* low-density a-InGaZnO₄ model with ρ = 4.75 g·cm⁻³, Ga atom (neighbours O at 1.84, 1.87 and 1.88 Å; H at 1.61 Å; nearest metal Zn at 3.18 Å; 1.61 Å from the defect) at an O vacancy holding two H (charge 0; as two H on metals; the missing O was bonded to 2 In, 1 Ga and 1 Zn; nearest metals In at 2.0 Å, Ga at 2.3 Å, Zn at 2.6 Å, In at 2.6 Å and Zn at 3.5 Å): r2SCAN meta-GGA (remark: such values missed their lab check; a learned potential made the glass; includes a lasting rearrangement of the glass) NQCC C_Q for Ga-71 11.2 MHz, electric-field-gradient (EFG) asymmetry η 0.64
* zinc telluride in F-43m, no. 216, Sn-on-Te substitution, -2 charge state, 1 × 10²⁰ defects per cm³, at 300 K within the relaxation time approximation, excluding scattering by free carriers: PBEsol (partly with r²SCAN force constants) + T-matrix and Boltzmann transport (remark: the same calculation in r2SCAN missed its lab check on dopants that give free carriers; the defect's scattering is probably a little low; the change in the bonds probably reaches beyond the atoms calculated) ν at 50% cumulative κL 0.88 THz, phonon mean free path at 50% cumulative thermal conductivity 500 nm
* rutile SnO2 in P42/mnm, vanadium (V, which isn't a vacancy) on Sn's site, net spin 1 μB at charge +2 and 0 μB at charge +1: HISS (remark: such values missed their lab check) Eem for electron capture at q = +2 (vertical, if radiative) 1.78 eV, vertical optical transition energy for hole ionization at q = +2 2.27 eV
* H/Si(110) at a coverage of one H on every top-layer Si atom, etch step Br2(g) → Br (held as an anion, near the surface but with no covalent bond to it) + Br (on a further Si and its neighbour Si), with the surface's Si-Si parted (the first reaction of Br2 near the Si-Si chain bond of (*Si)(*SiH)2SiBr), 1.25 nm² supercell: transition-state theory on HSE06-D3(BJ)//r²SCAN+rVV10 (remark: r2SCAN+rVV10 missed its lab check on barriers; a lower path may exist; another bond may react more easily) log base 10 of the number of barrier crossings per second per open site from the gas at 25 °C and 1 Torr -7.9, log base 10 of the number of barrier crossings per second per open site from the gas at 250 °C and 1 Torr -3.6, log base 10 of the number of barrier crossings per second per open site from the gas at 600 °C and 1 Torr -1.2, log10 of the rate constant in s⁻¹ for passage from the adsorbed state through the TS at 25 °C -3.1, log10 of the rate constant in s⁻¹ for passage from the adsorbed state through the TS at 250 °C 3.5, log10 of the rate constant in s⁻¹ for passage from the adsorbed state through the TS at 600 °C 7.0
* non-crystalline CaMgSi₂O₆, reaction Ca-O + NH3 → Ca-NH2 + H-O of one molecule with one Ca-O bond, one representative bond (d = 2.44 Å), attacked Ca with 5 O neighbours, leaving O with 1 Si, 1 Mg and 2 Ca neighbours at 90°, 95°, 123° to the bond: r²SCAN on r²SCAN+rVV10 geometries (remark: not checked against measurements; a learned potential made the glass; the search is unsure in glasses with a metal) pre-reactive complex energy relative to the separated reactants (free molecule and empty glass) 0.56 eV
* reaction of the Cl⁻ anion with In(OH)₂(H₂O)–OIn(OH)₂(H₂O) (model compound for In₂O₃) that cleaves the In–O linkage in water, plus 3 explicit H2O, etchant conc. 1 M, route beginning with attachment of the incoming group to the metal: PBE0-D3(BJ)/SMD//B3LYP-D4 (remark: this method missed its lab check; the metal has fewer neighbors than in many solids, so may react far more easily than its film; the metal may hold too few waters; ωB97M-V's barriers on metals are below measured ones; forms with a further bridge, which can be much lower, were left out) effective activation Gibbs energy at 25 °C (maximum rise above the lowest preceding minimum, reactants included) 35.4 kJ mol⁻¹, log₁₀(k_TST/s⁻¹) per bond (25 °C, [etchant] = 1 M) 6.6
* elementary step (CH₃)₃CNH₂(ad) → CH₃C(CH₂)(CH₃)NH₂(ad) + H(ad) on acac-modified Ir(111) (ligand density 3.1 nm⁻²), 1.61 nm² cell, acac: acetylacetonate: r²SCAN+rVV10//rev-vdW-DF2 (remark: the same calculation in rev-vdW-DF2 missed its lab check on clean surfaces' barriers; the layer has a lower arrangement that the search missed; the layer rearranges into a higher form than its reference, and a lower one may exist; the search may have missed a lower arrangement of the layer; the clean surface's cell may differ in width) coverage-induced shift of the transition-state energy from its clean-surface value, both relative to the gas phase 1.13 eV
* Al₀.₇₅Sc₀.₂₅N (wurtzite), Hf content 6.25% of cation sites, compensating cation vacancies 2.08% of cation sites, (0001) epitaxial film, +2% biaxial strain, alloy modeled by one Al₃₂Sc₁₂Hf₃N₄₈ SQS, polarization reversal of 48 formula units along the lowest path found without constraints: r²SCAN+rVV10 transition-state cell volume normalised by the number of cation sites 22.93 Å³, ratio of lattice constants c/a at the transition state 1.423, computed electronic band gap (at the transition state) 2.66 eV